Computed values

Q: What does RPBE give for W substituting for Si at the (101) twin boundary in MnP-type NiSi (one solute atom per 1.01 nm²) (remark: not checked against measurements)?
A: The segregation energy at the most stable site, relative to a substitutional site in bulk NiSi (negative = favorable segregation) is -1.17 eV.